DFT results

## amorphous SiBCN with 8 at.% H (Si₂₈B₂₄N₅₄C₈H₁₀ model), reaction Si-C + H2 → Si-H + H-C of one molecule with one Si-C bond, representative scissile bond of 1.96 Å, attacked Si center bearing 3 N and 1 C, departing C bearing 1 B and 3 Si, angled 80°, 108° and 134° from that bond
r2SCAN+rVV10 results
remark: the glass is a bond-switching model; other bonds change too; this glass's gap and easiest reactions may be those of defects
zero-point energy correction to the transition-state energy relative to the free gas and the empty glass: 0.20 eV
ZPE correction to ΔE_rxn (relative to the separated gas molecule and glass): 0.32 eV